DFT results

Sc2Hf8Sn2N9 (P4/mmm) by DFT-r2SCAN => mass density 10.66 g cm⁻³, cohesive energy per atom 6.81 eV atom⁻¹, DOS at E_F 0.283 per eV per atom
InSn2Bi (Pmmn) by r2SCAN+rVV10 => mass density 8.28 g cm⁻³, energy above the convex hull of competing phases 68 meV per atom, cohesive energy per atom 2.98 eV atom⁻¹, DOS at E_F 0.45 per eV per atom